Simulation summary

* HfZrO4 (space group Pc), Y on Zr's site next to a vacancy of O, on the O site with 1 Hf + 2 Zr neighbours at a mean 2.11 Å, net spin 1 μB at charge 0 and 0 μB at charge -1, in a metastable form at charge -1: r²SCAN (remark: the pair isn't bound at some charges) configuration-coordinate difference ΔQ between the q = 0 and q = -1 equilibrium geometries 2.18 amu^½ Å, largest single-atom relaxation between charge states 0 and -1 0.11 Å
* interstitial O near the orthorhombic HfO₂(100)/amorphous SiO₂ interface, 5.6 Å into the orthorhombic HfO2 from interface 2, bonded to 3 Hf + 1 O at charge 0, bonded to 3 Hf at charge -2: HSE (remark: one site in one model; this method missed its lab check; includes rebonding) configuration-coordinate difference ΔQ between the 0 and -2 charge states 7.8 amu^½ Å